DFT results

Q: What does DFT (r2SCAN) give for a free-standing 0.42 nm diameter [10-10] nanowire of hexagonal titanium (P6_3/mmc) (temperature 300 K, axial current flow, 4 atoms in the 1D unit cell) (remark: not checked against measurements; magnetic here, unlike the bulk, perhaps spuriously; a lower magnetic state may have been missed)?
A: The ballistic conductance (Fermi level shifted by -0.2 eV) is 3.67 G₀, the ballistic conductance (Fermi level shifted by -0.1 eV) is 3.30 G₀, the ballistic conductance (Fermi level shifted by +0.1 eV) is 2.99 G₀ and the ballistic conductance (Fermi level shifted by +0.2 eV) is 2.92 G₀.

Task: estimate the PBEsol on rescaled r²SCAN geometries result for a free-standing 0.96 nm diameter [100] nanowire of cubic OsAl intermetallic (Pm-3m) (wire stoichiometry Al8Os8, 16 atoms in the 1D unit cell, temperature 300 K, axial current flow) (remark: not checked against measurements; partly reconstructed from the ideal cut).
Answer: ballistic conductance (Fermi level shifted by -0.2 eV) 6.04 G₀, ballistic conductance (Fermi level shifted by -0.1 eV) 8.55 G₀, ballistic conductance (Fermi level shifted by +0.1 eV) 10.4 G₀ and ballistic conductance (Fermi level shifted by +0.2 eV) 7.63 G₀

Q: What does DFT (r2SCAN) give for a free-standing 0.84 nm diameter [0001] nanowire of trigonal Ni2Al3 intermetallic (P-3m1) (wire stoichiometry Al12Ni8, 20 atoms in the 1D unit cell, temperature 300 K, axial current flow) (remark: not checked against measurements)?
A: The ballistic conductance (Fermi level shifted by -0.2 eV) is 5.38 G₀, the ballistic conductance (Fermi level shifted by -0.1 eV) is 6.10 G₀, the ballistic conductance (Fermi level shifted by +0.1 eV) is 6.78 G₀ and the ballistic conductance (Fermi level shifted by +0.2 eV) is 5.58 G₀.

Task: estimate the PBEsol + non-self-consistent spin-orbit coupling on rescaled r²SCAN geometries result for a free-standing 0.93 nm diameter [100] nanowire of tetragonal ditungsten nitride (I4_1/amd) (wire stoichiometry W16N8, 24 atoms in the 1D unit cell, temperature 300 K, axial current flow) (remark: not checked against measurements).
Answer: ballistic conductance 3.81 G₀, ballistic conductance per cross-sectional area 0.442 ×10¹⁵ S/m², ratio to the bulk's ballistic conductance per area 0.496 and ratio to the bulk's conductivity (at the same constant relaxation time) 0.360